First-principles data

Si(100)-(2×1):H with one H on each dimer atom, etch step (*Ge)(*Si)(*SiH)SiH + HCl(g) → (*Ge)(*SiH)SiHCl + *SiH (HCl breaking the Si-Si back bond; Ge in place of one of the site's Si neighbours), 1.18 nm² slab cell / RPBE//r2SCAN+rVV10 (remark: not checked against measurements) / ΔE_ads before reaction (negative if bound): 0.15 eV
OH-covered SiO2 (101) surface (α-cristobalite model) with 4.9 (Si-O)3Si-OH groups per nm², etch step (*O)SiF3 + HCl(g) → *OH + SiClF3(g) (HCl breaking the last Si-O back bond; once the site has reacted with 2 HF), 1.63 nm² slab cell / rev-vdW-DF2//r2SCAN+rVV10 (remark: not checked against measurements) / ΔE_ads before reaction (negative if bound): -0.46 eV / E_rxn, isolated reactants to isolated products: 0.36 eV / ΔE (separated reactants → separated products, best site): 0.29 eV / energy of reaction from the isolated reactants to the adsorbed products, without desorption: 0.11 eV / E_des of the gaseous product: 0.26 eV